Calculated properties

Ga2TeS, Sn substituting for Ga (next to 1 Ga and 3 Te) in a sheet, 1 in 18
functional: MS-PBEl
remark: doubtful
total spin magnetic moment of the cell: 0.500 μ_B
maximum atom-resolved spin moment: 0.107 μ_B